Simulation summary

At the SevenNet-l3i5 (machine-learned potential) level, YNi₃Cu₂ (space group P6/mmm) (remark: without LO-TO splitting) shows an ω_max(Γ) of 296 cm⁻¹.
At the DFT (r2SCAN) level, Li2Sr2BrCl5 (space group P1) shows a formation energy from the elements of -2.45 eV per atom.
According to DFT (PBEsol), In₂Al₂SbAs₃ (space group P-4m2) (+1.5% uniaxial strain along [001]) has an energy relative to the unstrained structure of 0.955 meV atom⁻¹ and a uniaxial stress (tension positive) of 0.778 GPa.
At the DFT (r2SCAN) level, Rb2MnI4 (space group I4/mmm) (-2.25% biaxial strain in the (001) plane) shows a V/N of 42.2 Å^3/atom.
At the PET-OMat-S (machine-learned potential) level, TiIr₇ (space group Fm-3m) (+1% biaxial strain in the (001) plane) shows a V/N of 14.7 Å^3/atom.
According to r²SCAN+SOC, Hf₃Pd (space group P4/mmm) has a V/N of 19.9 Å^3/atom.
At the DFT (PBEsol) level, In₃ScAl₂Sb₆ (space group Pmm2) shows a V/N of 32.7 Å^3/atom.
According to LAK, TiPd₃ (space group I4/mmm) has a DOS within ~0.4 eV of EF of 0.558 states/eV per atom.